Simulation summary

At the GGA-PBEsol level, Pd5Co intermetallic (P4/mmm) (on the lattice of Rh5Co) shows a net magnetization of 0.00 μB per atom.